First-principles data

[DFT (PBE)] (001)-oriented HfZrN2 surface (space group I4_1/amd, no. 141), 6.8 Å film: workfunction = 2.3 eV